Task: estimate the SevenNet-l3i5 (machine-learned potential) result for TiMoNi [Fmmm] (remark: doubtful: it relaxed to a cell whose proportions differ from the given one's by over 8%).
Answer: formation energy from the elements -0.29 eV atom⁻¹

Task: estimate the HSE06+D3 result for In2Br4ICl [Cm].
Answer: calculated direct band gap 3.481 eV